First-principles data

crystal, symmetry, functional, reaction energy for release of solid selenium [eV per Se atom], first-step mass loss due to Se release [%]
BiSiSe3, R-3, r2SCAN+rVV10, 0.80, 50.0